r2SCAN+rVV10//rev-vdW-DF2 predicts that TiNBr* dissociation to TiN* + Br* on TiN(100) (N/Ti termination) (remark: this method puts whole depositions too far uphill) has a reaction energy (each species adsorbed separately) of 1.19 eV.
PBEsol (partly with r2SCAN force constants) + T-matrix and Boltzmann transport predicts that an Y_{C} center in C (space group Fd-3m) (neutral charge state, 1 unpaired electron, defect concentration 1 × 10²⁰ cm⁻³) (remark: the same calculation in r2SCAN missed its lab check; leaves out scattering by the defect's spin or reorientation; from a small supercell, whose images affect the defect strongly; rough, as an atom is too loosely held to be harmonic; rough, as its distortion may be an artifact of one k-point) has a lattice thermal conductivity at 200 K of 324 W/(m K), a lattice thermal conductivity at 400 K of 340 W/(m K) and a lattice thermal conductivity at 600 K of 327 W/(m K).
optB88-vdW//rev-vdW-DF2 gives SiHN(C(CH₃)(NCH₃))(CH₃)* → Me-amd* + SiH* on Ni-terminated δ-Ni₂Si(100) (b < a < c) (Me-amd: N,N'-dimethylacetamidinate) (remark: not checked against measurements) a reaction energy (each species adsorbed separately) of 0.18 eV.
HSE06 hybrid DFT predicts that the V_{Si}–C_{Si} pair in 4H-SiC (space group P6₃mc) (4H polytype, charge -1, spin 3/2, on the hexagonal site of Si and the quasi-cubic site of Si, about Cs symmetry, nucleus: Si with 4 C at 1.82 to 1.90 Å, 3.79 Å from the atom with the most spin, mean of 2 alike) (remark: the isotropic part lacks core polarization) has a principal ²⁹Si hyperfine value (smallest in size) of 9.78 MHz, a principal ²⁹Si hyperfine value (middle in size) of 10.3 MHz and a principal ²⁹Si hyperfine value (largest in size) of 10.5 MHz.
RPBE//rev-vdW-DF2 gives Al(N(CH₃)₂)2(Cp)* → Al(N(CH₃)₂)(Cp)* + N(CH₃)₂* on the Al/Sc-terminated Al₃Sc(111) surface (remark: this method puts whole depositions too far uphill) a reaction energy (each species adsorbed separately) of -0.36 eV.
PBEsol ΔSCF on r2SCAN+rVV10 geometries predicts that a C atom (in C5MoO5; bonded to O and Mo; one of 5 alike) of reacted Mo(CO)6 (split into C5MoO5 (on Ni and Si) and CO (on Ni)) on clean (010) face of orthorhombic NiSi (Pnma, shortest axis b) (θ = 0.89 nm⁻²) (remark: its lab check passed, but had no case like this; the thin slab distorts; the surface is metastable, as it has a lower form; other products may be lower) has a core-level C 1s binding energy (from the Fermi level, calibrated to one measured line) of 286.20 eV.
r2SCAN+rVV10 gives a shorted capacitor of tetragonal (P4mm) PbZr0.5Ti0.5O3 (001) between NbO2-ended SrNbO3(001) electrodes (17 cation planes thick, ending in PbO, ordered alloy, cubic perovskite SrNbO3 strained to fit the film, abrupt single-domain model, planes counted from the interface that the polarization points away from) (remark: not checked against measurements) an out-of-plane polar cation-anion offset in cation plane 13 of 0.42 Å, an out-of-plane polar cation-anion offset in cation plane 14 of 0.28 Å, an out-of-plane polar cation-anion offset in cation plane 15 of 0.30 Å, an out-of-plane polar cation-anion offset in cation plane 16 of 0.14 Å and an out-of-plane polar cation-anion offset in cation plane 17 of 0.02 Å.
r2SCAN on r2SCAN+rVV10 geometries predicts that the reaction Si-O + H2O → Si-OH + H-O of one molecule with one Si-O bond in amorphous Al2SiO5 (at one 1.61 Å bond picked for a low product, with the attacked Si bonded to 4 O, and the leaving O to 1 Si and 1 Al at an angle of 113° to the bond) (remark: the same calculation in r2SCAN+rVV10 missed its lab check on reaction energies; a learned potential made the glass; other bonds change too; the search is unsure in glasses with a metal) has a reaction energy (from the free gas and the empty glass, negative if favourable) of -0.87 eV.